First-principles data

| crystal | system | theory | remark | (0/-1) charge transition level above the VBM of monolayer MoS2 [eV] |
|---|---|---|---|---|
| O dangling bond with a single Al back neighbor near the interface of an amorphous Al2O3 film on monolayer MoS2 | at a depth of 0.3 Å in amorphous Al2O3 from interface 2 | r²SCAN+rVV10 | one site in one model; a metastable level in HSE06; a nearby site is lower; a lower state of another sort isn't counted; includes a wider rearrangement of the stack; the carrier is trapped on other atoms nearby; not converged with the cell's size; the same calculation in HSE06 missed its lab check | 0.97 |